Al8IrY2 (space group P4/mmm) / r2SCAN / interband contribution to ε2 at 0.5 eV: 28 / interband contribution to ε2 at 0.75 eV: 24 / interband contribution to ε2 at 1 eV: 20 / interband contribution to ε2 at 1.25 eV: 32 / interband contribution to ε2 at 1.5 eV: 25 / interband contribution to ε2 at 2 eV: 23
RhLa4Te2Se (space group P2/m) / r2SCAN+rVV10 / interband contribution to ε2 at 0.5 eV: 35 / interband contribution to ε2 at 0.75 eV: 17 / interband contribution to ε2 at 1 eV: 8.4 / interband contribution to ε2 at 1.25 eV: 5.6 / interband contribution to ε2 at 1.5 eV: 6.1 / interband contribution to ε2 at 2 eV: 6.3
ordered ScMg2.5Zn0.5 (space group Amm2) / r2SCAN / interband contribution to ε2 at 0.5 eV: 70 / interband contribution to ε2 at 0.75 eV: 46 / interband contribution to ε2 at 1 eV: 32 / interband contribution to ε2 at 1.25 eV: 25 / interband contribution to ε2 at 1.5 eV: 25 / interband contribution to ε2 at 2 eV: 17
PtYP (space group P63/mmc) / r2SCAN / interband contribution to ε2 at 0.5 eV: 16 / interband contribution to ε2 at 0.75 eV: 31 / interband contribution to ε2 at 1 eV: 24 / interband contribution to ε2 at 1.25 eV: 20 / interband contribution to ε2 at 1.5 eV: 14 / interband contribution to ε2 at 2 eV: 8.5
AuCoSc2C (space group P4/mmm) / r2SCAN / interband contribution to ε2 at 3 eV: 10 / interband contribution to ε2 at 5 eV: 7.6
Au2Pd6Zr (space group P42/mnm) / r2SCAN / interband contribution to ε2 at 0.5 eV: 51 / interband contribution to ε2 at 0.75 eV: 31 / interband contribution to ε2 at 1 eV: 26 / interband contribution to ε2 at 1.25 eV: 26 / interband contribution to ε2 at 1.5 eV: 27 / interband contribution to ε2 at 2 eV: 23
La3Mg7Cu4 (space group C2/m) / r2SCAN / interband contribution to ε2 at 3 eV: 6.5 / interband contribution to ε2 at 5 eV: 5.0
Y2PtSi3 (space group Imm2) / r2SCAN / interband contribution to ε2 at 3 eV: 13 / interband contribution to ε2 at 5 eV: 9.5
Ir4Ca2GeAs3 (space group P-4m2) / r2SCAN / interband contribution to ε2 at 3 eV: 9.3 / interband contribution to ε2 at 5 eV: 6.5
GaNb3C2 (space group P63/mmc) / r2SCAN / interband contribution to ε2 at 0.5 eV: 38 / interband contribution to ε2 at 0.75 eV: 36 / interband contribution to ε2 at 1 eV: 31 / interband contribution to ε2 at 1.25 eV: 30 / interband contribution to ε2 at 1.5 eV: 39 / interband contribution to ε2 at 2 eV: 33
InMn4Ti5 (space group P4/mmm) / r2SCAN / interband contribution to ε2 at 3 eV: 23 / interband contribution to ε2 at 5 eV: 10
MoWV (space group I4mm) / r2SCAN / interband contribution to ε2 at 0.5 eV: 70 / interband contribution to ε2 at 0.75 eV: 40 / interband contribution to ε2 at 1 eV: 37 / interband contribution to ε2 at 1.25 eV: 37 / interband contribution to ε2 at 1.5 eV: 31 / interband contribution to ε2 at 2 eV: 25